Computed values

amorphous Si$_3$N$_4$ surface with 4.3 NH$_2$ nm⁻² and 4.3 NH nm⁻², reaction [CHO2]* + Hf(NMe2)4 → NMe2* + [CHO2]Hf(NMe2)3 (Hf(NMe2)4 = tetrakis(dimethylamido)hafnium) at a full inhibitor layer of HCOOH (bound by HCOOH + NH2* → CHO2* + NH3; 4.3 per nm²), cell footprint 1.16 nm², gas pressure set to 10 Pa / transition-state theory on ωB97M-V//r2SCAN+rVV10 (remark: not checked against measurements; an unconfirmed saddle; its edge-sharing tetrahedra may be unusually reactive; one patch of a glass that a learned potential made; other bonds change too; the slab has a lower form; with estimated vibrations) / log10 of the surface reaction rate constant relative to the adsorbed state, k in s⁻¹, T = 250 °C 4.1
pristine W(110), reaction HfCp(NMe2)3 → Hf(C5H5)(NMe2)2* + NMe2* (HfCp(NMe2)3 = (cyclopentadienyl)tris(dimethylamido)hafnium) at a full inhibitor layer of 2,2,6,6-tetramethyl-3,5-heptanedione (enol) (bound by Hthd → C11H19O2* + ½ H2; 1.3 per nm²), cell footprint 1.48 nm², gas pressure set to 10 Pa / transition-state theory on rev-vdW-DF2//r2SCAN+rVV10 (remark: not checked against measurements; from a constrained structure, not a true saddle; the inhibitors move aside, over an unknown barrier; with estimated vibrations) / log10 of the surface reaction rate constant relative to the adsorbed state, k in s⁻¹, T = 250 °C -23.2
amorphous SiO2 with 4.1 OH per nm², reaction O-H* + RuCp2 → O-Ru(C5H5)* + CpH (RuCp2 = bis(cyclopentadienyl)ruthenium) at a full inhibitor layer of trimethoxy(propyl)silane (bound by Si(nPr)(OMe)3 + H* → SiC5H13O2* + CH4O; 2.8 per nm²), 1.45 nm² cell, gas at 10 Pa / transition-state theory on ωB97M-V//r2SCAN+rVV10 (remark: not checked against measurements; from a constrained structure, not a true saddle; one patch of a glass that a learned potential made; the slab has a lower form; with estimated vibrations) / log10 of the surface reaction rate constant relative to the adsorbed state, k in s⁻¹, T = 250 °C -41.7
a-Al$_2$O$_3$ with an OH site density of 7.2 sites/nm², reaction O-H* + MoOF4 → O-MoOF3* + HF at a full inhibitor layer of aniline (bound by aniline + OH* → C6H6N* + H2O; 4.5 per nm²), less one molecule per cell,, cell footprint 1.11 nm², gas pressure set to 10 Pa / transition-state theory on rev-vdW-DF2//r2SCAN+rVV10 (remark: not checked against measurements; a higher saddle may lie on the way; one patch of a glass that a learned potential made; the slab has a lower form; with estimated vibrations) / log10 of the surface reaction rate constant relative to the adsorbed state, k in s⁻¹, T = 400 °C 2.4
a-HfO$_2$ with an OH site density of 6.7 sites/nm², reaction [C2H3O2]* + Hf(MeCp)2Me2 → Me* + [C2H3O2]Hf(MeCp)2Me* (Hf(MeCp)2Me2 = dimethylbis(methylcyclopentadienyl)hafnium) at a full inhibitor layer of acetic acid (bound by AcOH + OH* → C2H3O2* + H2O; 6.7 per nm²), less one molecule per cell,, cell footprint 1.19 nm², gas pressure set to 10 Pa / transition-state theory on ωB97M-V//r2SCAN+rVV10 (remark: not checked against measurements; one patch of a glass that a learned potential made; with estimated vibrations) / log10 of the surface reaction rate constant relative to the adsorbed state, k in s⁻¹, T = 250 °C -3.2
pristine Ru(0001), reaction Ru(tmm)(CO)3 → Ru(tmm)(CO)2* + CO* (Ru(tmm)(CO)3 = tricarbonyl(trimethylenemethane)ruthenium) at a full inhibitor layer of C6H6 (bound by C6H6 → C6H6*; 2.5 per nm²), cell footprint 1.57 nm², gas pressure set to 10 Pa / transition-state theory on optB88-vdW//r2SCAN+rVV10 (remark: not checked against measurements; from a constrained structure, not a true saddle; includes a rearrangement of the surface; the inhibitors move aside, over an unknown barrier; the top may be a constrained point on the way into the layer; with estimated vibrations) / log10 of the surface reaction rate constant relative to the adsorbed state, k in s⁻¹, T = 250 °C 1.0
wurtzite-type CoO(0001) surface with a bridging OH coverage of 5.7 nm⁻² (model of the native oxide of Co), reaction Ru(EtCp)2 → Ru(EtCp)* + EtCp* (Ru(EtCp)2 = bis(ethylcyclopentadienyl)ruthenium), cell footprint 1.40 nm², gas pressure set to 10 Pa / transition-state theory on rev-vdW-DF2//r2SCAN+rVV10 (remark: this method missed its lab check on sticking probabilities; a lower path may exist; the saddle covers only part of the step; this method nearly closes the oxide's gap; with estimated vibrations) / log10 of the surface reaction rate constant relative to the adsorbed state, k in s⁻¹, T = 250 °C -7.6
pristine Cu(111), reaction MoCp2H2 → C10H11Mo* + H* (by C-H scission; MoCp2H2 = bis(cyclopentadienyl)dihydridomolybdenum), cell footprint 0.88 nm², gas pressure set to 10 Pa / transition-state theory on rev-vdW-DF2//r2SCAN+rVV10 (remark: this method missed its lab check on sticking probabilities; with estimated vibrations) / log10 of the surface reaction rate constant relative to the adsorbed state, k in s⁻¹, T = 250 °C 6.0
amorphous MoO3 with 4.1 OH per nm² (a model of molybdenum's native oxide), reaction Ru(tmm)(CO)3 → Ru(tmm)(CO)2* + CO (Ru(tmm)(CO)3 = tricarbonyl(trimethylenemethane)ruthenium) at a full inhibitor layer of acetic acid (bound by AcOH + OH* → C2H3O2* + H2O; 4.1 per nm²), less one molecule per cell,, 1.46 nm² cell, gas at 10 Pa / transition-state theory on HSE06-D3(BJ)//r2SCAN+rVV10 (remark: not checked against measurements; a structure isn't fully relaxed; from a constrained structure, not a true saddle; one patch of a glass that a learned potential made; the reference layer relaxed to a lower form; with estimated vibrations) / log10 of the surface reaction rate constant relative to the adsorbed state, k in s⁻¹, T = 250 °C -3.6